Q: What does GW (G0W0 from HSE06) give for C$_{2}$H$_{2}$N$_{2}$O [Pnma, #62] (pressurized to 4 GPa)?
A: The calculated band gap E$_{g}$ is 7.15 eV.